First-principles data

| Formula | Space group | Theory | Result |
|---|---|---|---|
| Ni₂NpO₈Pd | Cmmm, orthorhombic | r²SCAN+U | resistivity × MFP, worst axis 114 ×10⁻¹⁶ Ω m²; spin polarization of the current 100 % |
| BaLaSi | Pnma | DFT-r2SCAN | resistivity × MFP, worst axis 63.7 ×10⁻¹⁶ Ω m²; spin polarization of the current 26 % |
| Ga₁₂Pd₆Sr | R3̄m, rhombohedral | DFT-r2SCAN | resistivity × MFP, worst axis 40.2 ×10⁻¹⁶ Ω m² |
| PdPt₄W | Pmmm, orthorhombic | DFT-r2SCAN | resistivity × MFP, worst axis 22.6 ×10⁻¹⁶ Ω m² |